Calculated properties

| Compound | System | Functional | Remark | Result |
|---|---|---|---|---|
| thermal ALD of CoSi2 on Co/Si-terminated CoSi2(110) from Co(iPr-amd)2, then Si3H8 | doses: 10 Pa for 2 s then 100 Pa for 10 s, with 5 s purges, iPr-amd: N,N'-diisopropylacetamidinate | a mean-field microkinetic model on rev-vdW-DF2 (worse than guessing on published processes) | this model missed its lab check; the precursor already loosens a ligand as it lands; the model has no sink for the precursor's carbon, so any that stays limits growth; no growth of CoSi2, with solid C favoured; that may be false, as this functional puts deposition too far uphill; not yet steady | net growth per cycle (GPC) of Co at 100 °C 0.00 atoms/nm²; net growth per cycle (GPC) of Si at 100 °C 0.0099 atoms/nm² |
| two-step (AB) thermal ALD of Co on single-crystal Co(0001), A = Co2(CO)8, B = O3 | doses: 10 Pa for 2 s then 100 Pa for 10 s, with 5 s purges | a mean-field microkinetic model on r2SCAN+rVV10//rev-vdW-DF2 (worse than guessing on published processes) | this model missed its lab check; the growth of metal is probably false, as such processes give oxides; the model has no sink for the precursor's carbon, so any that stays limits growth; unlimited, CVD-like growth from an endless supply of gas, with solid C favoured | net growth per cycle (GPC) of Co at 200 °C 39000 atoms/nm²; net growth per cycle (GPC) of Co at 300 °C 170000 atoms/nm²; net growth per cycle (GPC) of Co at 400 °C 160000 atoms/nm² |